Calculated properties

Within DFT-r2SCAN, orthorhombic ZrTa$_2$C (space group Cmmm, no. 65) (metal: Li, role: anode) is found to have a Li storage capacity down to 0.05 V of 0 mAh/g.